DFT results

| compound | space group | case | theory | remark | result |
|---|---|---|---|---|---|
| (10-10) Br6Ca2Pb surface | P-31m | 18.9 Å thick | GGA-PBEsol | - | electron affinity (EA) 2.70 eV |
| monoclinic europium(II) iodide | - | S at the I position (SI) (4-fold site), 1 out of 16 | GGA-PBEsol | - | energy of substitution 0.02 eV |
| TiNi7 | Fm-3m | Mn substituting for Ti, 1 in 4 | HISS | - | largest atomic spin magnetic moment 4.231 μB |
| CdCsLiO2 | P-1 | - | r²SCAN | - | volume per atom 17.4 Å^3/atom |
| Fe3Pt2Ni3 | Pmmm | - | r²SCAN | - | density of states N(E) averaged over approximately E_F ± 0.4 eV 0.578 states/eV per atom; spin polarization near the Fermi level -54.03 %; largest atomic spin magnetic moment 3.318 μB |
| MoNTa | P4/nmm | Se at the N position (SeN), 25% Se doping | DFT-LDA | - | density of states N(E) averaged over approximately E_F ± 0.4 eV 0.344 states/eV per atom |
| Al3GaP2Sb2 | Pm | - | HSE | - | calculated VBM–CBM gap 0.78 eV |
| Pb2SeTe | Pmn2_1 | - | DFT-LDA | doubtful: it includes the strain energy of another functional's geometry | enthalpy of formation -0.42 eV per atom |
| Ca2GaGeAs | P21/m | (010) surface, 8.3 Å film | HSE | - | calculated VBM–CBM gap 0.34 eV |
| AgAl3Ge2La3 | P31m | neutral Ge self-interstitial (Ge_{i}), 27-site supercell | r²SCAN | - | maximum host-atom displacement Δr_max 1.588 Å |
| Co3FePd3 | Imm2 | - | PET-OMat-S (machine-learned potential) | without LO-TO splitting | highest-frequency Γ mode without LO–TO splitting 241 1/cm |
| Hg2SeTe3Zn2 | Cm | - | r²SCAN | - | volume per atom 30.6 Å^3/atom |
| magnesium hexafluorostannate | R-3 | Bi at the Sn position (BiSn), 1 out of 4 | r²SCAN | - | energy of substitution 3.36 eV |
| Ir8V | - | (110) thin film, around 11 Å thick, {100} surface in the parent cubic setting, substitutional Rh on the outermost Ir sites | r²SCAN | - | workfunction 4.79 eV |
| CaMg8Rh4 | C2/m | neutral Rh self-interstitial (Rh_{i}), 26-site supercell | r²SCAN | - | maximum host-atom displacement Δr_max 0.370 Å |
| (110) NiTi2W surface | P4/mmm | 8.8 Å thick | r²SCAN | - | average nearest-neighbour interatomic distance 2.547 Å; slab thickness between the outermost nuclei 6.501 Å; min. internuclear distance 2.463 Å |
| Cu9LiNi2 | P-3m1 | - | SevenNet-l3i5 (machine-learned potential) | - | S-wave velocity of the polycrystalline material 2.397 km/s; elastic Debye temperature θ_D 354.1 K |
| Au4Ca5Pd | - | (110) thin film, ~8 Å thick, outermost Au replaced by Li | GGA-PBEsol | - | workfunction 3.23 eV |
| Br2SeSr2 | R-3m | two-dimensional crystal, N = 2 layers | HSE12 | - | ionization potential (IP) 7.58 eV |
| Ir2NiGe4 | - | (001) film, about 11 Å thick (on the ordered crystal's own axes), with Ru for the outermost Ir | HSE | - | calculated VBM–CBM gap 0.00 eV |
| SrCu2O4 | I41/a | - | DFT-LDA | - | calculated largest gap near E_F 0.703 eV; calculated gap between the highest occupied and lowest unoccupied levels 0.703 eV |
| Cd3In2O6 | R3m | Mg at the In position (MgIn) (5-fold site), 1 out of 6 | r²SCAN | doubtful: the moment doesn't fit the electron count, so bands are partly filled on this k-mesh | total spin magnetic moment of the cell 0.646 μB; largest atomic spin magnetic moment 0.164 μB |
| (001) VW2 surface | I4/mmm | 18.5 Å thick | HSE | doubtful: it includes the strain energy of another functional's geometry | surface energy per unit area 4.66 J m-2 |
| (100) AlRuZr surface | Cmcm | 8.2 Å thick | HSE | - | workfunction 4.32 eV |
| CrGa2O6Sc | R3 | - | HSE | - | crystallographic density D_x 5.430 g/cm^3; average nearest-neighbour interatomic distance 1.937 Å; length of lattice vector a 5.073 Å; c lattice constant 13.69 Å; average distance from Ga to its 6 nearest neighbors 2.019 Å |
| rocksalt americium phosphide | - | - | SCAN+rVV10 | - | density of states N(E) averaged over approximately E_F ± 0.2 eV 1.596 states/eV per atom; average Fermi velocity 1.521 10⁵ m/s; spin polarization near the Fermi level 99.99 %; largest atomic spin magnetic moment 6.195 μB |
| RhV7 | Im-3m | neutral vanadium on the Rh site, rhodium-rich, 32 atoms/cell | DFT-LDA | doubtful: it includes the strain energy of another functional's geometry | ΔE_f 1.37 eV |
| MgHfBi | - | (100) film, about 11 Å thick ({110} on the underlying tetragonal axes), with Al for the outermost Mg | HISS | - | workfunction 4.25 eV |
| (10-10) Al4MgY surface | P-3m1 | 9.5 Å thick | GAM | - | workfunction 3.36 eV |
| RuCoGaGe | F-43m | - | r2SCAN+rVV10 | - | density of states N(E) averaged over approximately E_F ± 0.4 eV 0.458 states/eV per atom |
| Sr4PdZn3 | Pmm2 | neutral Sr vacancy (next to 4 Pd, 6 Sr and 3 Zn), 32-atom cell, from the pure elements | GGA-PBEsol | - | ΔE_f 1.94 eV |
| Al7Ti | C2/m | Ta at the Ti position (TaTi), 1 out of 9 | r²SCAN | - | energy of substitution 0.21 eV |